{"compound": "orthorhombic BaAg2HfSe4", "space_group": "I222, orthorhombic", "method": "r²SCAN+rVV10", "calculated Eg (direct) [eV]": 1.35, "calculated band gap including spin-orbit coupling [eV]": 0.99}
{"compound": "trigonal NaZnCrCl6", "space_group": "P-31c, trigonal", "method": "r²SCAN+U", "cell volume per atom [Å3/atom]": 22.7}
{"compound": "cubic BaZn", "space_group": "Pm-3m, cubic", "method": "r²SCAN", "cell volume per atom [Å3/atom]": 34.0}
{"compound": "triclinic C13H17NO3S3", "space_group": "P-1, triclinic", "method": "r²SCAN+rVV10", "DOS effective mass md* of the conduction band [m0]": 6.2, "CB effective density of states at 300 K [cm⁻³]": 3.9e+20, "energy separation to the next conduction band [eV]": 0.00, "hole DOS effective mass [m0]": 17, "VB effective density of states at 300 K [cm⁻³]": 1.8e+21, "energy offset between the first and second valence bands [eV]": 0.13}